Simulation summary

Crystal, Theory, Remark, Result
Si0.61Al0.39O0.539N0.844 glass, r2SCAN+rVV10, a learned potential made the glass, density 2.957 g/cm³; Young's modulus 193 GPa; mean coordination of the cations 4.09; mean bond length 1.766 Å; formation energy -1.84 eV/atom
"Si-Al-O-N glass (cation ratio Si:Al = 63:37, N/(N+O) = 0.61)", r2SCAN+rVV10, a learned potential made the glass, density 2.958 g/cm³; Young's modulus 192 GPa; mean coordination of the cations 4.06; mean bond length 1.761 Å; formation energy -1.84 eV/atom
amorphous Si59P21B15Zr5 oxide, r2SCAN+rVV10, a learned potential made the glass, density 2.390 g/cm³; Young's modulus 59.4 GPa; mean coordination of the cations 3.96; mean bond length 1.603 Å; formation energy -2.78 eV/atom
As20Sb6Se74 glass, r2SCAN+rVV10, a learned potential made the glass, density 4.451 g/cm³; Young's modulus 12.2 GPa; mean coordination 2.29; mean bond length 2.443 Å; formation energy -0.00488 eV/atom
amorphous Si30Ga26Zn25W19 oxide, r2SCAN+rVV10, a learned potential made the glass, density 4.490 g/cm³; Young's modulus 61.2 GPa; mean coordination of the cations 4.35; mean bond length 1.817 Å; formation energy -2.28 eV/atom
amorphous Sb36As25Se25Te14, r2SCAN+rVV10, a learned potential made the glass, density 5.472 g/cm³; Young's modulus 23.0 GPa; mean coordination 2.73; mean bond length 2.689 Å; formation energy -0.0181 eV/atom
84TiO2-8PbO-8WO3 glass (mol%), r2SCAN+rVV10, a learned potential made the glass, density 4.768 g/cm³; Young's modulus 99.5 GPa; mean coordination of the cations 5.74; mean bond length 2.003 Å; formation energy -3.08 eV/atom
amorphous Si50Al43B7 oxynitride with 12% N, r2SCAN+rVV10, a learned potential made the glass, density 2.620 g/cm³; Young's modulus 107 GPa; mean coordination of the cations 4.10; mean bond length 1.709 Å; formation energy -2.74 eV/atom